| crystal | functional | remark | r(Rh···Cl) of the scissile bond in the transition structure [angstrom] | d$_{TS}$(Cl-Al), forming bond [angstrom] | magnitude of the imaginary frequency at the transition state in the rigid-slab approximation [cm⁻¹] | net adsorbate charge at the transition state from Bader analysis [e] | change in forward activation energy on including zero-point energy [eV] |
|---|---|---|---|---|---|---|---|
| the reaction RhCl(CO)2* + Al* → Rh(CO)2* + AlCl* on Rh(111) | rev-vdW-DF2 | the saddle is only one stage's, and another may be higher; DFT didn't follow the whole path | 2.39 | 3.13 | 84 | 0.61 | -0.01 |